First-principles data

1. reduced-density amorphous InGaZnO4 (ρ = 5.24 g cm⁻³), O atom (bonded to 2 In and 1 Zn at 1.87 to 2.16 Å), non-defective cell, melt-quench realization 7: LAK on r2SCAN geometries (remark: such values missed their lab check; a learned potential made the glass) C_Q(¹⁷O) 4.12 MHz